| formula | case | functional | remark | result |
|---|---|---|---|---|
| Nb(110) + 3.3 I/nm² (adsorbed on the bare surface) | reaction HI(g) → I(surface) + 1/2 H2(g), 0.92 nm² surface cell | rev-vdW-DF2//r2SCAN+rVV10 | r2SCAN+rVV10 missed its lab check | average ΔE of reaction over the coverage range from zero to the present coverage -2.91 eV |
| initially clean HfN(100) after adsorption of 19.6 F atoms per nm² | reaction HF(g) → F(surface) + 1/2 H2(g), 0.81 nm² surface cell | rev-vdW-DF2//r2SCAN+rVV10 | not checked against measurements; a rebuilt layer, which a real surface needn't reach; the slab may be too thin | average ΔE of reaction over the coverage range from zero to the present coverage -1.78 eV |
| Au(100) + 23.8 F/nm² (adsorbed on the bare surface) | reaction F(g) → F(surface), 1.34 nm² surface cell | rev-vdW-DF2//r2SCAN+rVV10 | r2SCAN+rVV10 missed its lab check; a rebuilt layer, which a real surface needn't reach | average ΔE of reaction over the coverage range from zero to the present coverage -2.75 eV |
| β-Si3N4(0001) surface with initial F and NH coverages of 6.0 and 6.0 nm⁻², respectively, after uptake of 5.3 HF per nm² | reaction HF(g) → HF(surface, split or whole), 1.50 nm² surface cell | RPA@PBEsol//r2SCAN+rVV10 | not checked against measurements; a rebuilt layer, which a real surface needn't reach | average ΔE of reaction over the coverage range from zero to the present coverage -0.92 eV |
| initially clean AlN(10-10) after adsorption of 8.6 Cl atoms per nm² | reaction HCl(g) → Cl(surface) + 1/2 H2(g), 0.93 nm² surface cell | HSE06//r2SCAN+rVV10 | not checked against measurements; a rebuilt layer, which a real surface needn't reach | average ΔE of reaction over the coverage range from zero to the present coverage -0.72 eV |
| Cl-covered diamond(100) at 2.0 Cl atoms/nm², starting from the clean (2×1) symmetric-dimer surface | reaction HCl(g) → Cl(surface) + 1/2 H2(g), 1.01 nm² surface cell | rev-vdW-DF2//r2SCAN+rVV10 | r2SCAN+rVV10 missed its lab check on metals; r2SCAN+rVV10's magnetism here may be an artefact | average ΔE of reaction over the coverage range from zero to the present coverage -1.27 eV |
| initially bare GaAs(110), after adsorbing 8.9 F per nm² | reaction HF(g) → F(surface) + 1/2 H2(g), 1.35 nm² cell | RPBE//r2SCAN+rVV10 | r2SCAN+rVV10 missed its lab check on metals; a rebuilt layer, which a real surface needn't reach | average ΔE of reaction over the coverage range from zero to the present coverage -0.36 eV |
| cubic TaN(100) + 15.6 H/nm² (adsorbed on the bare surface) | reaction 1/2 H2(g) → H(surface), 0.77 nm² surface cell | rev-vdW-DF2//r2SCAN+rVV10 | not checked against measurements; a rebuilt layer, which a real surface needn't reach; r2SCAN+rVV10's magnetism here may be an artefact; the slab may be too thin; the starting surface has a lower form | average ΔE of reaction over the coverage range from zero to the present coverage -0.32 eV; average reaction energy from 10.4 per nm² to this coverage -0.47 eV |
| 4H-SiC(000-1) with one H per top C atom, after an uptake of 6.1 O nm⁻² | reaction H2O(g) → O(surface) + H2(g), 0.98 nm² surface cell | rev-vdW-DF2//r2SCAN+rVV10 | r2SCAN+rVV10 missed its lab check on metals; a rebuilt layer, which a real surface needn't reach; on the hexagonally stacked one of this polytype's two terraces; this coverage is unstable against its neighbours, or a lower structure was missed | average ΔE of reaction over the coverage range from zero to the present coverage 0.08 eV |
| S-covered Ge(100) at 9.4 S atoms/nm², starting from the clean p(2×2) buckled-dimer surface | reaction S(g) → S(surface), 1.28 nm² surface cell | HSE06//r2SCAN+rVV10 | r2SCAN+rVV10 missed its lab check on metals; a rebuilt layer, which a real surface needn't reach | average ΔE of reaction over the coverage range from zero to the present coverage -3.85 eV |
| surface obtained from bare rutile GeO2(110) by removing 1.9 O per nm² and incorporating 2 Cl for every O lost | reaction O(surface) + 2 HCl(g) → 2 Cl(surface) + H2O(g), 1.07 nm² surface cell | r2SCAN+rVV10 | not checked against measurements; sensitive to the slab's thickness | average ΔE of reaction over the coverage range from zero to the present coverage -1.25 eV; average reaction energy from 0.9 per nm² to this coverage -1.24 eV |
| initially bare Rh(111), after adsorbing 5.4 I per nm² | reaction 1/2 I2(g) → I(surface), 0.75 nm² cell | r2SCAN+rVV10 | this method missed its lab check; r2SCAN+rVV10's magnetism here may be an artefact | average ΔE of reaction over the coverage range from zero to the present coverage -2.45 eV; average reaction energy from 4.0 per nm² to this coverage -2.35 eV |
| Pd(100) + 0.8 Cl/nm² (adsorbed on the bare surface) | reaction 1/2 Cl2(g) → Cl(surface), 1.21 nm² surface cell | rev-vdW-DF2//r2SCAN+rVV10 | r2SCAN+rVV10 missed its lab check; its electronic state is in doubt; r2SCAN+rVV10's magnetism here may be an artefact | average ΔE of reaction over the coverage range from zero to the present coverage -2.09 eV |
| Mo(211) + 1.0 S/nm² (adsorbed on the bare surface) | reaction H2S(g) → S(surface) + H2(g), 0.97 nm² surface cell | r2SCAN+rVV10 | this method missed its lab check; r2SCAN+rVV10's magnetism here may be an artefact | average ΔE of reaction over the coverage range from zero to the present coverage -2.91 eV |
| (110) surface of rutile SnO2, bare before adsorption, with 9.3 H per square nanometre | reaction 1/2 H2(g) → H(surface), 1.29 nm² surface cell | r2SCAN+rVV10 | not checked against measurements; a rebuilt layer, which a real surface needn't reach; sensitive to the slab's thickness | average ΔE of reaction over the coverage range from zero to the present coverage -0.56 eV; average reaction energy from 6.2 per nm² to this coverage -0.33 eV |
| Co(0001) + 4.8 H/nm² (adsorbed on the bare surface) | reaction 1/2 H2(g) → H(surface), 0.63 nm² surface cell | rev-vdW-DF2//r2SCAN+rVV10 | r2SCAN+rVV10 missed its lab check | average ΔE of reaction over the coverage range from zero to the present coverage -0.52 eV; average reaction energy from 1.6 per nm² to this coverage -0.52 eV |